With LDA, we obtain for YAu2Si2 (I4/mmm) (applied [110]–[001] shear of +6.75%) a DOS within ~0.2 eV of E_F of 0.239 states/eV per atom, an energy relative to the unstrained structure of 16.89 meV atom⁻¹ and a shearing stress of 4.445 GPa. Calculations on B4P2AsSb (P3m1) with WC yield a cell volume per atom of 13.9 Å^3/atom. With r2SCAN, we obtain for ScZnRhO4 (Imma) (under biaxial strain of +1.5% in the (100) plane) (remark: doubtful) an ε_s of 13.6. With r2SCAN, we obtain for InAl4N4As (R3m) a cell volume per atom of 13.4 Å^3/atom. Calculations on SrNi2In2 (I4/mmm) with PET-OMat-S (machine-learned potential) yield a lowest Γ-point phonon frequency excluding acoustic modes (imaginary reported as negative) of 96.04 cm^-1. With PBEsol, we obtain for Nb4AlSnC2 (P-6m2) (remark: without LO-TO splitting) a highest phonon wavenumber at q = 0 (without LO–TO splitting) of 648 cm^-1. Calculations on Ca4TaNbN6 (C2) with r2SCAN yield a hole effective mass m_h* harmonically averaged over directions of 0.572 m₀. Calculations on K2SnH6 (P-3m1) with PBEsol yield a lowest Γ-point phonon frequency excluding acoustic modes (imaginary reported as negative) of 101.6 cm^-1. With r2SCAN, we obtain for HfZrMoGa (P4mm) a resistivity ρ at 300 K of 26.4 micro-ohm cm. With EAM (force field), we obtain for W5Mo3 (P-4m2) a C44 of 104.0 GPa, a Poisson's ratio (Hill) of 0.300, a speed of sound (longitudinal, polycrystalline) of 5.469 km/s, a speed of sound (shear waves, polycrystal) of 2.922 km/s and a θ_D^el of 380.9 K. With PET-OMat-S (machine-learned potential), we obtain for LaCd2 (Fd-3m) an arithmetic mean of the Voigt and Reuss shear moduli of 17.74 GPa, an E_Hill of 47.62 GPa, a C11 of 81.62 GPa, a C12 of 34.48 GPa, a C44 of 14.66 GPa and a Poisson's ratio (Hill) of 0.342. With HSE06, we obtain for L12 CrPd3 (remark: not the ground state) a DOS within ~0.2 eV of E_F of 1.003 states/eV per atom, a spin polarization P close to the Fermi level of 72.35 % and a largest on-site spin moment of 3.824 μ_B. Calculations on ScGe2SbSe5 (Cm) with HSE12+SOC yield a cell volume per atom of 26.0 Å^3/atom. Calculations on Ga2SiS (I-42d) with MACE-MPA-0 (machine-learned potential) yield a bulk modulus K of 63 GPa. With PET-MAD-S 1.6 (machine-learned potential), we obtain for Zr3VIn2C2 (P3m1) a cell volume per atom of 17.1 Å^3/atom. Calculations on TiNbTa4C6 (C2/m) with r2SCAN+SOC yield an E_form of -0.82 eV atom⁻¹. Calculations on ordered Ga0.5Al0.5N (R-3m) ([11-20] axis strained uniaxially by +0.8%) with HSE03 yield a calculated electronic band gap of 3.36 eV. With HSE06, we obtain for Sn4S5 (I4/m) (under biaxial strain of +2.4% in the (110) plane) a calculated electronic band gap of 0.00 eV. Calculations on V3Zn6Al2Ga (C2/m) (at 8 GPa) with PET-OMAD-S (machine-learned potential) yield a lowest Γ-point phonon frequency excluding acoustic modes (imaginary reported as negative) of 124.1 cm^-1. With HSE06, we obtain for Zr4Mo4Al3Ga (Amm2) (under biaxial strain of -2.4% in the (001) plane) a cell volume per atom of 17.4 Å^3/atom. Calculations on ordered Zr0.5Hf0.5Ru (Fm-3m) (same cell size and shape as ZrNbRu2) with PBEsol+SOC yield a calculated electronic band gap of 0.00 eV. Calculations on AuAg2Zn (P4/mmm) (same cell size and shape as AuCu2Zn) with PBEsol yield a DOS within ~0.2 eV of E_F of 0.263 states/eV per atom, a mean Fermi speed of 10.22 10⁵ m/s, a directionally averaged bare plasma frequency of 8.533 eV, a Drude ħω_p (ab-plane component) of 8.800 eV, a c-axis Drude plasma frequency of 7.974 eV and a ⟨ρλ⟩ (orientational average) of 8.203 10⁻¹⁶ Ω m². Calculations on plumbic chloride (PbCl4) (C2/c) with r2SCAN+D3(BJ) yield a lowest Γ-point phonon frequency excluding acoustic modes (imaginary reported as negative) of 27.54 cm^-1. Calculations on BaCa4O5 (C2/m) with r2SCAN yield a cell volume per atom of 15.3 Å^3/atom. With r2SCAN, we obtain for ε-Fe2N-type tungsten semicarbide an E_form of -0.03 eV atom⁻¹. In the lab, W2C (phase not stated) shows a formation enthalpy of -6.3 kcal/mol (298 K, combustion calorimetry). With r2SCAN, we obtain for K2Li2ZrTe4 (C222) a lowest Γ-point phonon frequency excluding acoustic modes (imaginary reported as negative) of 32.51 cm^-1, a one-third of the trace of the high-frequency dielectric tensor of 4.575 and a n_avg (long-wavelength limit, mean over directions) of 2.139. With PBEsol, we obtain for KRb3Sr4Bi4 (I4mm) (+3.6% biaxial strain in the (001) plane) an energy relative to the unstrained structure of 6.654 meV atom⁻¹ and an average of the two in-plane principal stresses (tension taken as positive) of 0.599 GPa. With HSE06, we obtain for Mg2Y (I4/mmm) a lowest Γ-point phonon frequency excluding acoustic modes (imaginary reported as negative) of 157.5 cm^-1. Calculations on Au3SF2 (Immm) with r2SCAN+D3(BJ) yield a DOS within ~0.2 eV of E_F of 0.219 states/eV per atom. With DD-r2SCANH, we obtain for zinc silicon nitride (ZnSiN2) (I-42d) (under biaxial strain of -0.5% in the (001) plane) a calculated lowest direct band-gap energy E_dir of 5.439 eV. Calculations on CaGeF6 (Fm-3m) with SevenNet-0 (machine-learned potential) yield an arithmetic mean of the Voigt and Reuss shear moduli of 23.13 GPa, an E_Hill of 61.00 GPa, a ΔE relative to R-3 of 6.16 meV atom⁻¹ and a Poisson's ratio (Hill) of 0.318. Calculations on Ca2SrCl6 (P-62m) (same cell size and shape as Ca2SrBr6) with vdW-DF2 yield a calculated lowest direct band-gap energy E_dir of 3.883 eV.